LiTi2Sb3 (P-4m2) by PBEsol+SOC => density of states within about 0.2 eV of the Fermi level 0.763 states/eV per atom
YAsO3 (R3m) by LDA => computed smallest direct gap 4.339 eV
ordered In0.8Ga0.2Sb (R3m) by PET-OMat-S (machine-learned potential) => volume 35.3 Å³ per atom
ordered PbS0.25Se0.5Te0.25 (P4mm) by M11 => computed band gap 4.58 eV